Calculated properties

Formula & Symmetry & Case & Method & Remark & Result & experimental value \\
\hline
HfTi$_2$Ga & P4/mmm & - & hybrid DFT (HSE06) & - & density of states within about 0.2 eV of the Fermi energy 0.629 states/eV per atom & - \\
GeSiS$_4$ & I-4 & - & DFT (PBEsol) & - & frequency of the lowest Γ-point optical mode (negative values denote imaginary frequencies) 102.1 cm^-1; ⟨ε$_∞$⟩ 5.866; static refractive index n(0) averaged over directions 2.422; n$_e$ − n$_o$ 0.051 & - \\
Sr2Sb2O7 & Imma & -2.4% biaxial strain in the (001) plane, other dimensions held & DFT (r2SCAN) & - & strain energy per atom 19.66 meV/atom; average in-plane normal stress (+ tensile, − compressive) -10.20 GPa & - \\
Ag$_2$HgGeTe$_4$ & I-42m & - & PET-OMat-S+D3(BJ) (machine-learned potential) & - & bulk modulus B$_0$ 44 GPa & - \\
BeCdSeTe & Pmm2 & - & DFT (PBEsol) & - & atomic volume 24.7 Å3/atom & - \\
BaSrTi2N4 & I-4 & - & DFT (PBEsol) & - & atomic volume 15.9 Å3/atom & - \\
IrSnTe & P2$_1$/c & - & DFT (r2SCAN) & - & frequency of the lowest Γ-point optical mode (negative values denote imaginary frequencies) 70.61 cm^-1 & - \\
CuRh$_2$Al & Fm-3m & - & RPA@PBEsol & doubtful: it includes the strain energy of another functional's geometry & heat of formation -0.53 eV per atom & - \\
GaIn$_4$As$_3$P$_2$ & R3m & at 1 GPa & PET-OMat-S (machine-learned potential) & without LO-TO splitting & maximum zone-center phonon frequency (no LO-TO splitting) 316 cm^-1 & - \\
Zn2SiO4 & Fd-3m & - & TASK & - & calculated band gap 4.44 eV & Zn2SiO4 (willemite, R-3): band gap 5.4 eV \\
Bi$_5$SbWO$_{12}$ & P1 & - & DFT (r2SCAN) & - & atomic volume 15.5 Å3/atom & - \\
MgPtIn & F-43m & - & MS2 & - & atomic volume 20.7 Å3/atom & - \\
InAlPSb & Pmm2 & -1% biaxial strain in the (001) plane & SevenNet-l3i5+D3(BJ) (machine-learned potential) & - & atomic volume 26.8 Å3/atom & - \\
Ta2VC2 & R-3m & - & r²SCAN+D3(BJ) & - & heat of formation -0.67 eV per atom & - \\
CdPdAu$_6$ & I4/mmm & - & PET-OMat-S (machine-learned potential) & - & bulk modulus B$_0$ 126 GPa & - \\
ZrSnPt3Se10 & P3m1 & at 3 GPa & rVV10 & without LO-TO splitting & maximum zone-center phonon frequency (no LO-TO splitting) 247 cm^-1 & - \\